crystalline ReTa on top of a-HfO$_2$
functional: r2SCAN
remark: a learned potential made the glass; this method failed its lab check
effective gate work function φ$_m$,eff: 4.019 eV

crystalline NbW on top of a-ZrO$_2$, with 4.5 interfacial O atoms per nm²
functional: r2SCAN
remark: a learned potential made the glass; this method failed its lab check
effective gate work function φ$_m$,eff: 3.973 eV

crystalline ZrC on top of a-HfO$_2$, with 4.5 interfacial O atoms per nm²
functional: r2SCAN
remark: a learned potential made the glass; this method failed its lab check
effective gate work function φ$_m$,eff: 3.368 eV

crystalline Hf3VN4 on amorphous Al2O3 with 2 O/nm² between them
functional: r2SCAN
remark: a learned potential made the glass; this method failed its lab check
effective gate work function φ$_m$,eff: 3.971 eV

crystalline Be on top of a-HfO$_2$, with 4.5 interfacial O atoms per nm²
functional: r2SCAN
remark: a learned potential made the glass; this method failed its lab check
effective gate work function φ$_m$,eff: 3.515 eV

LuNb on top of a-SiO$_2$
functional: r2SCAN
remark: a learned potential made the glass
effective gate work function φ$_m$,eff: 3.229 eV
separated-electrode WF: 2.957 eV

crystalline Os$_3$Rh on top of a-HfSiO$_4$, with 2 interfacial O atoms per nm²
functional: r2SCAN
remark: a learned potential made the glass; this method failed its lab check
effective gate work function φ$_m$,eff: 5.264 eV

crystalline Ir on top of a-Al$_2$O$_3$, with 4.5 interfacial O atoms per nm²
functional: r2SCAN
remark: a learned potential made the glass; this method failed its lab check
effective gate work function φ$_m$,eff: 5.791 eV

crystalline Zn$_3$Ru on top of a-HfSiO$_4$, with 4.5 interfacial O atoms per nm²
functional: r2SCAN
remark: a learned potential made the glass; this method failed its lab check
effective gate work function φ$_m$,eff: 5.154 eV

Ni$_3$Fe on top of a-HfO$_2$
functional: r2SCAN
remark: a learned potential made the glass; this method failed a lab check: effective work function on HfO₂
effective gate work function φ$_m$,eff: 4.283 eV

Ti$_3$Ir on top of a-Al$_2$O$_3$
functional: r2SCAN
remark: a learned potential made the glass; this method failed a lab check: effective work function on HfO₂
effective gate work function φ$_m$,eff: 3.761 eV

crystalline Ir on top of a-HfSiO$_4$, with 2 interfacial O atoms per nm²
functional: r2SCAN
remark: a learned potential made the glass; this method failed its lab check
effective gate work function φ$_m$,eff: 5.730 eV

crystalline NiPt on top of a-HfO$_2$, with 7 interfacial O atoms per nm²
functional: r2SCAN
remark: a learned potential made the glass; this method failed its lab check
effective gate work function φ$_m$,eff: 6.000 eV

crystalline Mo$_3$Tl on top of a-ZrO$_2$, with 2 interfacial O atoms per nm²
functional: r2SCAN
remark: a learned potential made the glass; this method failed its lab check
effective gate work function φ$_m$,eff: 4.055 eV

crystalline Nb$_3$Mo on top of a-HfO$_2$
functional: r2SCAN
remark: a learned potential made the glass; this method failed its lab check
effective gate work function φ$_m$,eff: 3.926 eV

Mn$_3$Co on top of a-HfO$_2$
functional: r2SCAN
remark: a learned potential made the glass; this method failed a lab check: effective work function on HfO₂
effective gate work function φ$_m$,eff: 4.151 eV

Ti3Pd on amorphous HfO2
functional: r2SCAN
remark: a learned potential made the glass; this method failed a lab check: effective work function on HfO₂
effective gate work function φ$_m$,eff: 3.583 eV

crystalline MoRu on top of a-HfSiO$_4$, with 4.5 interfacial O atoms per nm²
functional: r2SCAN
remark: a learned potential made the glass; this method failed its lab check
effective gate work function φ$_m$,eff: 4.862 eV

crystalline NbC on amorphous HfSiO4
functional: r2SCAN
remark: a learned potential made the glass; this method failed its lab check
effective gate work function φ$_m$,eff: 4.562 eV

crystalline ScTaC$_2$ on top of a-Al$_2$O$_3$, with 2 interfacial O atoms per nm²
functional: r2SCAN
remark: a learned potential made the glass; this method failed its lab check
effective gate work function φ$_m$,eff: 3.823 eV

crystalline Mo3Ir on amorphous Al2O3 with 7 O/nm² between them
functional: r2SCAN
remark: a learned potential made the glass; this method failed its lab check
effective gate work function φ$_m$,eff: 5.204 eV

crystalline MoZrN$_2$ on top of a-Al$_2$O$_3$
functional: r2SCAN
remark: a learned potential made the glass; this method failed its lab check
effective gate work function φ$_m$,eff: 3.320 eV

largely disordered Ba3Al on amorphous HfSiO4 with 4.5 O/nm² between them
functional: r2SCAN
remark: a learned potential made the glass; this method failed its lab check
effective gate work function φ$_m$,eff: 3.500 eV

Os$_3$Ru on top of a-Al$_2$O$_3$
functional: r2SCAN
remark: a learned potential made the glass; this method failed a lab check: effective work function on HfO₂
effective gate work function φ$_m$,eff: 4.518 eV

crystalline Ta$_3$HfN$_4$ on top of a-ZrO$_2$, with 4.5 interfacial O atoms per nm²
functional: r2SCAN
remark: a learned potential made the glass; this method failed its lab check
effective gate work function φ$_m$,eff: 4.105 eV

crystalline Zr$_3$NbC$_4$ on top of a-HfO$_2$
functional: r2SCAN
remark: a learned potential made the glass; this method failed its lab check
effective gate work function φ$_m$,eff: 4.194 eV

crystalline Pt$_3$Ti on top of a-HfO$_2$
functional: r2SCAN
remark: a learned potential made the glass; this method failed its lab check
effective gate work function φ$_m$,eff: 4.535 eV

Sc$_3$Mo on top of a-HfO$_2$
functional: r2SCAN
remark: a learned potential made the glass; this method failed a lab check: effective work function on HfO₂
effective gate work function φ$_m$,eff: 3.334 eV

crystalline MoV on amorphous ZrO2 with 2 O/nm² between them
functional: r2SCAN
remark: a learned potential made the glass; this method failed its lab check
effective gate work function φ$_m$,eff: 3.994 eV

largely disordered Mg$_3$Ti on top of a-HfSiO$_4$, with 4.5 interfacial O atoms per nm²
functional: r2SCAN
remark: a learned potential made the glass; this method failed its lab check
effective gate work function φ$_m$,eff: 3.720 eV

crystalline Ti$_3$Hf on top of a-HfO$_2$, with 2 interfacial O atoms per nm²
functional: r2SCAN
remark: a learned potential made the glass; this method failed its lab check
effective gate work function φ$_m$,eff: 3.608 eV

Hf3Zr on amorphous Al2O3
functional: r2SCAN
remark: a learned potential made the glass; this method failed a lab check: effective work function on HfO₂
effective gate work function φ$_m$,eff: 3.600 eV